Task: estimate the DFT (r2SCAN) result for Ag2FeSnS4 (Fmm2) (-1% biaxial strain parallel to (001)).
Answer: magnetic moment per atom 0.00 Bohr magnetons per atom